DFT results

Formula & Symmetry & Theory & E$_{f}$ [eV atom⁻¹] \\
\hline
Mg6AgGa2 & P-62m & hybrid DFT (HSE06) & -0.1 \\